Simulation summary

At the r²SCAN shifted to the HSE06 gap level, Ba$_3$SiO$_3$(PO$_4$)(OH) (C2) shows a refractive index at 589 nm (nearly perpendicular to the bc plane) of 1.74, a refractive index at 589 nm (at 3° from c) of 1.76 and a refractive index at 589 nm (along b) of 1.77.